Simulation summary

formula	symmetry	case	method	calculated band gap [eV]	measured
PdAlO2	P6_3/mmc, no. 194	-	MS2	0.0	-
In3VNi2Se6	P-62m, no. 189	-	HSE06	0.0	-
Li4Sr3Ge2N6	C2/m, no. 12	-	HSE06	3.4	-
Cd2PbS2Te	P3m1, no. 156	on the lattice of Cd2HgS2Te	HSE06	1.4	-
BaZnAg3	I4mm	-	r²SCAN+SOC	0.0	-
Na2O (sodium oxide)	Fm-3m, no. 225	-	LDA	2.0	-
A15 Ti3Ir	Pm-3n	-	GGA-PBEsol	0.0	band gap 0 eV (A15, a metal, no gap)
PdPtZn10	C2/m	-	HSE06	0.0	-